{"formula": "CsRbCaThSe₄", "sg": "P2/m, #10", "xc": "HSE06", "remark": "doubtful: it includes the strain energy of another functional's geometry", "excess enthalpy over a mechanical mixture of P2/m Rb₂CaThSe₄ and P2/m Cs₂CaThSe₄ [meV per atom]": -0.644}